Computed values

scheelite-type BaWO4 (I41/a), In substituting for W, 1 in 8
functional: PBEsol
net μ_spin per cell: 3 μ_B
maximum spin magnetic moment on a single atom: 0.550 μ_B

Y₅RuCu₄, (110)-cut slab, thickness ≈ 7 Å, Au substituted for the outermost Cu
functional: HSE06
computed band gap: 0.0 eV

La5PSe4 (I4/mmm), (110) surface, 9.0 Å film
functional: MS1
density of electronic states g(E) within roughly 0.2 eV on either side of the Fermi level: 0.418 states/eV per atom

Pt2Al, (100) film, about 11 Å thick, with Au for the outermost Pt
functional: r2SCAN
WF: 4.7 eV

trigonal Hf₃CrAl₂C₂ (P3m1), neutral oxygen at an interstitial site (Oᵢ), periodic cell with 32 atoms
functional: r2SCAN+rVV10
density of electronic states g(E) within roughly 0.4 eV on either side of the Fermi level: 0.336 states/eV per atom
spin polarization near the Fermi level: 11.70 %
net μ_spin per cell: 7.599 μ_B
maximum spin magnetic moment on a single atom: 2.146 μ_B

monoclinic MgZn₃SeTe₃ (Cm)
functional: HISS
m_e*: 0.19 mₑ

tetragonal FePtCu₂ (I4̄m2), silver incorporated on the platinum sublattice (Ag(Pt)), substituted fraction x = 1/8
functional: r2SCAN+rVV10
remark: doubtful: it includes the strain energy of another functional's geometry
substitutional energy: 1.6 eV

tetragonal MnPt₄Ni₅ (P4/m), (110)-oriented surface, 8.4 Å thin film
functional: HSE06
remark: doubtful: it includes the strain energy of another functional's geometry
surface energy: 1.9 J/m^2

γ-CuMoO4 (P-1), Fe substituting for Cu (site 1 of 3), 1 in 6
functional: PBEsol
net μ_spin per cell: 7 μ_B
maximum spin magnetic moment on a single atom: 3.682 μ_B

cubic Rh₃Ni (Pm3̄m)
functional: LDA
remark: doubtful: it includes the strain energy of another functional's geometry
ΔE_f: 0.1 eV per atom

tetragonal InBi (P4/nmm), lithium incorporated on the indium sublattice (Li(In)), substituted fraction x = 1/16
functional: HSE06
density of electronic states g(E) within roughly 0.4 eV on either side of the Fermi level: 0.309 states/eV per atom

hexagonal Sr₂H₃NO₆ (P6̄2m), potassium incorporated on the strontium sublattice (K(Sr)), substituted fraction x = 1/4
functional: PBEsol+D3(BJ)
remark: doubtful: it includes the strain energy of another functional's geometry
substitutional energy: 5.3 eV

orthorhombic CsHg₂InSe₄ (I222), (001)-oriented surface, 13.8 Å thin film
functional: SOGGA
electron affinity (EA): 4.0 eV

BiAs3S6 (P21/m)
functional: PBEsol0
computed largest energy gap near the Fermi level: 1.907 eV
computed energy gap between occupied and unoccupied states: 1.907 eV

hexagonal Ti₄GaGeN₂ (P6̄m2), (112̄0)-oriented surface, 4.5 Å thin film
functional: LDA
WF: 3.5 eV

monoclinic Zr₂CoGa (P2₁/m), (010)-oriented surface, 5.6 Å thin film
functional: vdW-DF3-opt2
remark: doubtful: it includes the strain energy of another functional's geometry
surface energy: 2.0 J/m^2

hexagonal La₃Au₂Ag₃ (P6̄2m), neutral gold antisite on the silver site (Au(Ag)), periodic cell with 24 atoms
functional: AM05
density of electronic states g(E) within roughly 0.4 eV on either side of the Fermi level: 0.749 states/eV per atom

triclinic Ti₂Sn₃S₆Se₄ (P1̄), chlorine incorporated on the sulfur sublattice (Cl(S)) (next to 1 Ti), substituted fraction x = 1/12
functional: r2SCAN+D3(BJ)
unit cell dimension a: 3.638 Å
b-axis length: 7.054 Å
lattice constant c: 14.07 Å
mean shortest interatomic distance from the doping site: 2.455 Å
ΔV/V (per-atom volumes): 0.725 %

SrFeCoSi₂, (100)-cut slab, roughly 12 angstroms thick
functional: PBEsol
total magnetic moment per atom: 0.1 μB per atom

tetragonal HfPd₉Sn₂ (P4/mmm), aluminum incorporated on the tin sublattice (Al(Sn)), substituted fraction x = 1/4
functional: LDA
remark: doubtful: it includes the strain energy of another functional's geometry
substitutional energy: -0.5 eV

orthorhombic Ti₃Nb₃Al₁₀ (Cmmm), hafnium incorporated on the niobium sublattice (Hf(Nb)) (next to 12 Al), substituted fraction x = 1/6
functional: r2SCAN
density of electronic states g(E) within roughly 0.4 eV on either side of the Fermi level: 0.491 states/eV per atom

tetragonal CaZn₄Ge₃ (P4/mmm)
functional: PBEsol
density of electronic states g(E) within roughly 0.4 eV on either side of the Fermi level: 0.212 states/eV per atom

monoclinic Ag₂SiSe₃ (P2₁/c), (010)-oriented surface, 10.3 Å thin film
functional: PBEsol
surface energy: 0.3 J/m^2

monoclinic Ti₃Al₇ (C2/m), (110)-oriented surface, 11.2 Å thin film
functional: LDA
remark: doubtful: it includes the strain energy of another functional's geometry
surface energy: 2.0 J/m^2